We ran LAK on Cs4Si3Se3 (Fmm2) (remark: doubtful: it includes the strain energy of another functional's geometry) and found that its formation energy is -0.5 eV per atom.

When PbCs2O3 (Cmcm) is calculated with GGA-PBE, the formation energy is -1.3 eV per atom.